Calculated properties

A 2D form of B1 Sb1 was studied in GGA-PBE, where its E$_{vac}$ − E$_{CBM}$ equals 4.18 eV.
Within PET-OMat-S (machine-learned potential), Y2ScInN4 (R3m) is found to have an average volume per atom of 13.5 Å³ per atom.
Within GGA-PBE, Co2 Pd1 Pt1 (Cmmm) (+1% uniaxial strain along [001]) is found to have a net magnetic moment μ of 1.13 Bohr magnetons per atom.
In6P5As (C222) was studied in GGA-PBEsol, where its computed direct gap E$_{g}$,dir equals 0.386 eV.
Ba4 O8 Sn1 Zr1 (C2/m) was studied in WC (remark: doubtful), where its orientationally averaged effective hole mass (harmonic average) equals 1.792 m0.
Within PET-OMat-S (machine-learned potential), Hf1 N4 Nb2 Ta1 (P$\bar{6}$m2) (P-6m2 order with 20% unlike pairs) is found to have an average volume per atom of 11.0 Å³ per atom.
Within GGA-PBEsol, a 2D form of B1 C1 Ga1 O1 (on the lattice of AlBCO) (remark: doubtful) is found to have an E$_{vac}$ − E$_{CBM}$ of 4.74 eV.
ordered InAs$_{0.5}$Sb$_{0.5}$ (P$\bar{4}$m2) was studied in PET-OMat-S (machine-learned potential) (remark: without LO-TO splitting), where its highest Γ-point phonon frequency equals 185 1/cm.
Br1 Rb1 (Pm$\bar{3}$m) (-1% biaxial strain in the (001) plane) was studied in HSE06@PBE, where its computed direct gap E$_{g}$,dir equals 5.846 eV. Experiment gives unstrained Br1 Rb1 (rocksalt, Fm-3m) a band gap of 7.4 eV.
O6 Sc1 Sn2 Ta1 (P4/mmm) was studied in GGA-PBEsol, where its lowest q = 0 optical phonon frequency ν$_{opt}$ (minus sign if imaginary) equals -196.8 1/cm.
Within GGA-PBEsol, Ta1 W6 (Fmmm) is found to have an electronic density of states near the Fermi level (within about 0.2 eV) of 0.394 states/eV per atom.
In2TeS (Ima2) (-2.4% biaxial strain in the (001) plane) was studied in PET-MAD-S 1.6 (machine-learned potential), where its average volume per atom equals 29.2 Å³ per atom.